PdPtAgIn in I4/mmm by r²SCAN -> wavenumber of the lowest-lying optical phonon at the Brillouin zone centre (negative if imaginary) 81.05 1/cm
Na$_{2}$Pd$_{3}$ in Immm by MACE-MPA-0 (machine-learned potential) -> wavenumber of the lowest-lying optical phonon at the Brillouin zone centre (negative if imaginary) 36.52 1/cm